DFT results

According to RPBE at r2SCAN's lattice, lithium replacing zinc in IGZO in P2/m (Ga and Zn ordered in rows, charge -1, Cs symmetry, atom: the defect's Li, with 4 O as neighbours) has an Einstein wavenumber ν̃_E in the stiffest direction with the remaining atoms held fixed of 474 cm-1. At the r2SCAN on HSE06 geometries level, the sulfur–vacancy pair in diamond-cubic germanium in Fd-3m (at the measured lattice, charge -1, spin 1/2, about Cs symmetry, nucleus: Ge with 4 Ge at 2.45 to 2.46 Å, 4.33 Å from the atom with the most spin, mean of 2 alike) (remark: probably depends on the cell's size; sensitive to the k-mesh; the isotropic part lacks core polarization) shows a ⁷³Ge isotropic HF parameter a of -4.36 MHz and a uniaxial part (A∥ − A_iso)/2 of the Ge-73 hyperfine tensor of -1.03 MHz. According to r²SCAN, a complex of gallium replacing zinc and copper replacing zinc in wurtzite zinc oxide (most stable configuration of each charge state) (remark: not checked against measurements) has a minimum eigenvalue of the elastic dipole tensor P(q = +1), electron chemical potential at the VBM (positive for a defect that expands the host) of -1.0 eV, a P2 (principal elastic dipole components ordered P1 ≤ P2 ≤ P3, positive = expansive), q = +1, EF = E_VBM of 1.3 eV and a highest principal component of the elastic dipole tensor, P_max (charge state +1, Fermi level at the valence band maximum, positive for expansion of the host) of 3.3 eV. At the r2SCAN + one-dimensional multiphonon theory with HSE06 coupling level, Co on Al's site in rhombohedral LaAlO3 in R-3c (net spin 0 μB at charge 0 and 1 μB at charge -1, in a metastable form at charge -1) (remark: a lower electronic state was found; from an extrapolated curve; such values missed their lab check badly, and real capture can be far faster) shows a direct non-radiative multiphonon capture cross-section for electrons at 300 K, defect initially in charge state 0 of 1.4e-16 cm². According to r²SCAN, an O atom (neighbours Ga at 1.80 Å (which has 4 O), Ga at 1.93 Å (5 O), Ga at 1.93 Å (4 O); 3.21 Å from the defect) at interstitial H (charge -1; as H on metal; nearest metals Ga at 1.5 Å, Ga at 2.3 Å, Ga at 2.9 Å, Ga at 3.3 Å and In at 3.4 Å) in amorphous In-Ga-O with In:Ga = 1:5 (remark: not checked against measurements; a learned potential made the glass; usually not the lowest form at this charge; without the cell's charged background, about 0.2 eV higher per unit of positive charge; with the core hole its sign may differ) has an initial-state O 1s binding energy relative to the average for oxygen in the defect-free film of 0.15 eV and a defect-induced initial-state shift in the O 1s binding energy of the same atom of -0.47 eV. According to transition-state theory with Eckart tunneling on r2SCAN-D4//ωB97X-D3(BJ), the gas-phase reaction In(CH3)I2 + HI → InI3 + CH4 (remark: the same calculation in ωB97M-V missed its lab check on rates) has a log10(k∞/cm³ molecule⁻¹ s⁻¹) at 100 °C of -18.4, a log10(k∞/cm³ molecule⁻¹ s⁻¹) at 200 °C of -17.5, a log10(k∞/cm³ molecule⁻¹ s⁻¹) at 300 °C of -16.8 and a log10(k∞/cm³ molecule⁻¹ s⁻¹) at 400 °C of -16.4. At the r2SCAN with half a core hole level, an O atom (of a hydroxyl; neighbours Zn at 2.09 Å (which has 4 O), In at 2.19 Å (6 O), In at 2.34 Å (6 O); H at 0.986 Å; 0.99 Å from the defect) at interstitial H (charge +1; as a hydroxyl; nearest metals Zn at 2.4 Å, Zn at 2.4 Å, Zn at 2.6 Å, In at 2.6 Å and In at 2.9 Å) in amorphous In-Zn-O with In:Zn = 1:3 (remark: such values missed their lab check; a learned potential made the glass) shows a defect-induced shift of the same atom's O K-edge onset of 1.94 eV and a change in oxygen K-edge X-ray absorption centroid energy from that of the same atom without the defect of 1.59 eV. At the r²SCAN level, a complex of selenium replacing phosphorus and beryllium replacing indium in cubic indium phosphide in F-43m (most stable configuration of each charge state) shows a lowest principal value of the force dipole tensor at defect charge q = 0 (positive when it dilates the crystal) of -7.9 eV, an intermediate principal elastic dipole component, charge 0 (sign convention: positive = expansive) of -7.9 eV and a largest principal value of the elastic dipole tensor in charge state 0 (positive for lattice expansion) of -6.4 eV.